Q: What does PBEsol give for AlAu7 [Fm-3m]?
A: The B_0 is 168 GPa.

Task: estimate the r2SCAN+D3(BJ) result for ZrHf2Se4Te2 [C2/m].
Answer: formation energy per atom -1.4 eV per atom

Task: estimate the PBEsol result for Co3CaSiGe3O12 [R-3] (remark: doubtful: the gap is so narrow that the bands may be inverted).
Answer: electron effective mass 3.13 m₀

Q: What does PBEsol give for Y4AsC2Se [P2/m]?
A: The formation energy per atom is -1.0 eV per atom.